With PET-OMat-S (machine-learned potential), we obtain for In3AlP3As [P3m1] (-0.75% uniaxial strain along [0001]) a cell volume per atom of 25.6 Å^3/atom.
Calculations on Lu3Pt2PdBi3 [Imm2] with PBEsol yield a cell volume per atom of 23.6 Å^3/atom.